{"compound": "a free-standing (001) film of 6 cation layers cut from polar orthorhombic (Pca21) HfO2", "system": "polar axis c, with 1 × (NH2⁻ added on the positive face and H⁺ added on the negative face) per 26 Å² cell", "method": "r2SCAN on r2SCAN+rVV10 geometries", "remark": "not checked against measurements", "surface energy (mean of both faces, relative to the crystal and free NH3 at 0 K) [J/m2]": 1.5, "energy relative to the bulk monoclinic (P21/c) phase and free NH3 at 0 K [meV per cation]": 478.2, "energy of the crystal that it was cut from relative to the bulk monoclinic (P21/c) phase [meV per cation]": 61.7}